First-principles data

compound & case & theory & shortest bond from adsorbate O to surface Mo [Å] \\
\hline
iPrOH adsorbed on Mo(110), with half a layer of O in threefold hollows (2×1) & coverage 0.89 per nm², intact & rev-vdW-DF2 & 2.37 \\